DFT results

crystal	space group	system	theory	remark	M_tot per cell [μB]	largest on-site spin moment [μB]
Ga2Al3Sb5	Cm	neutral Al monovacancy (site 2 of 3), 30-atom supercell	DFT-r2SCAN	doubtful: the moment doesn't fit the electron count, so bands are partly filled on this k-mesh	1.147	0.128
SnGeO4	P-42_1m	Ag replacing Sn, sublattice concentration 1/4	DFT-r2SCAN	doubtful	0.500	0.186